Simulation summary

Within DFT (r2SCAN), Mg2Sc3Ag [P4/mmm] is found to have a bulk modulus of 60 GPa. Within SevenNet-0 (machine-learned potential), tetragonal intermetallic CoPt5Ni4 [P4/mmm, #123] is found to have a bulk modulus of 246 GPa. monoclinic Cd2Zn8Se7STe2 [C2, #5] was studied in Stillinger-Weber (force field), where its bulk modulus equals 68 GPa. monoclinic intermetallic Ni10HgAu [C2/m, #12] was studied in DFT (PBEsol), where its bulk modulus equals 206 GPa. tetragonal intermetallic V7Sn [I4/mmm, #139] was studied in MACE-MPA-0 (machine-learned potential), where its bulk modulus equals 163 GPa. monoclinic AlInB4N2Sb4 [Cm, #8] was studied in MACE-MPA-0 (machine-learned potential), where its bulk modulus equals 73 GPa. Within PET-MAD-S 1.6 (machine-learned potential), monoclinic intermetallic Mg4Ag6InHg [P2/m, #10] is found to have a bulk modulus of 66 GPa. Within DFT (PBEsol), orthorhombic intermetallic Nb4Pt [Fmmm, #69] is found to have a bulk modulus of 203 GPa. Sr4Ca6PdIr3 [P1] was studied in PET-MAD-S 1.6 (machine-learned potential), where its bulk modulus equals 32 GPa. Within DFT (PBEsol), KRbU2O6 [Fm-3m] is found to have a bulk modulus of 142 GPa. Within PET-OMat-S+D3(BJ) (machine-learned potential), MgCdZnS3 [Imm2] is found to have a bulk modulus of 64 GPa. Within DFT (r2SCAN), Sr2CaCu3O6 [C2/m] is found to have a bulk modulus of 127 GPa. Within PET-OMat-S (machine-learned potential), rhombohedral lithium yttrium sulfide LiYS2 [R-3m, #166] is found to have a bulk modulus of 48 GPa. monoclinic vanadium cadmium chloride V2CdCl6 [C2/m, #12] was studied in rVV10 (remark: not the ground state), where its bulk modulus equals 27 GPa. CoNi3 [Imm2] was studied in DFT (PBEsol), where its bulk modulus equals 233 GPa. Within DFT (PBEsol), tetragonal intermetallic BaNiGa3 [I4mm, #107] is found to have a bulk modulus of 67 GPa.